Task: estimate the LDA result for MoReS4 (P-6m2) (remark: doubtful: it includes the strain energy of another functional's geometry).
Answer: heat of formation -0.8 eV atom⁻¹

Q: What does PBE+U give for Ba2ErNi3O8 (P4/mmm)?
A: The a is 3.921 Å and the length of lattice vector c is 11.55 Å.

Task: estimate the PET-OMat-S (machine-learned potential) result for Ga3PAs2 (Cm) (Cm order with 44% unlike pairs).
Answer: mean atomic volume 23 Å^3/atom

Task: estimate the PBEsol result for Zr4Al2CN (P-31m, No. 162).
Answer: mass per unit volume 5.586 g/cm^3, ⟨dNN⟩ 2.441 Å, a 5.644 Å and length of lattice vector c 14.38 Å

Task: estimate the r²SCAN result for ZrTiSi4 (Pmmn) (+1% biaxial strain in the (010) plane).
Answer: mean atomic volume 16 Å^3/atom

Q: What does PBE+D3(BJ) give for YScO3 (P3m1, No. 156)?
A: The lowest Γ-point phonon frequency excluding acoustic modes (imaginary reported as negative) is 155.4 cm-1, the orientationally averaged electronic relative permittivity εr,∞ is 4.774, the n∞ (orientational average) is 2.185 and the optical birefringence (extraordinary minus ordinary) is -0.069.

Q: What does MACE-MPA-0 (machine-learned potential) give for TiVO4 (P-421m, No. 113)?
A: The C44 is 86.89 GPa.

Task: estimate the PBEsol result for PbSc2SnO6 (P4/mmm, No. 123).
Answer: mean atomic volume 13 Å^3/atom